Simulation summary

[DFT (r2SCAN)] underdense amorphous InGaZnO4 of density 5.53 g/cm³, O atom (neighbours Zn at 1.88 Å (which has 4 O), In at 2.07 Å (4 O), In at 2.18 Å (5 O); 3.01 Å from the defect) at an O vacancy with one H 2.6 Å away (charge 0; as H on metal; the missing O was bonded to 4 In; the metals nearest to the vacant site are In at 2.1 Å, In at 2.2 Å, In at 2.6 Å, In at 2.7 Å and Ga at 3.6 Å) (remark: not checked against measurements; a learned potential made the glass; this form is never the stable one in HSE06): isotropic ¹⁷O hyperfine coupling = -27.4 MHz, principal ¹⁷O hyperfine value (smallest in size) = -16.3 MHz, principal ¹⁷O hyperfine value (middle in size) = -16.7 MHz, principal ¹⁷O hyperfine value (largest in size) = -49.1 MHz